DFT results

At the transition-state theory on rev-vdW-DF2//r2SCAN+rVV10 level, the reaction Ru-[C4H10Si]* + HfCl4 → Ru-HfCl3* + [C4H10Si]Cl at a full inhibitor layer of butylsilane (bound by SiH3(nBu) → SiC4H10* + H2; 6.3 per nm²) on bare (0001) face of ruthenium (1.57 nm² cell, gas at 10 Pa) (remark: not checked against measurements; from a constrained structure, not a true saddle; the final products' energy is unknown; the reference layer relaxed to a lower form; with estimated vibrations) shows a log₁₀ of the net reaction rate per surface site (s⁻¹) at 150 °C, side reactions ignored of -56.8, a log₁₀ of the net reaction rate per surface site (s⁻¹) at 250 °C, side reactions ignored of -46.1 and a log₁₀ of the net reaction rate per surface site (s⁻¹) at 350 °C, side reactions ignored of -38.8.